Q: What does r²SCAN give for the neutral indium vacancy in Cs2 H6 In1 Na1 (Fm-3m) (40-atom supercell) (remark: doubtful)?
A: The net μ_spin per cell is 1 μB.